## polar orthorhombic (space group No. 29, Pca2_1) ZrO2 containing V on 12.5% of cation sites and compensating cation-site vacancies on 3.12% of cation sites, zero stress, one Zr27V4O64 special quasirandom structure (SQS)
r²SCAN+rVV10 results
average dynamical charge of V, Born (transverse): 5.28 e
average dynamical charge of Zr, Born (transverse): 5.46 e
average dynamical charge of O, Born (transverse): -2.63 e

## tetragonal (P42/nmc) Hf0.5Zr0.5O2 with V on 6.25% of the cation sites and N on 3.12% of the anion sites, stress-free, one quasi-random Hf15Zr15V2O62N2 cell
r²SCAN+rVV10 results
remark: the cell is held, and may deform if free
average dynamical charge of V, Born (transverse): 4.87 e
average dynamical charge of Hf, Born (transverse): 5.36 e
average dynamical charge of Zr, Born (transverse): 5.42 e
average dynamical charge of O, Born (transverse): -2.68 e
average dynamical charge of N, Born (transverse): -2.64 e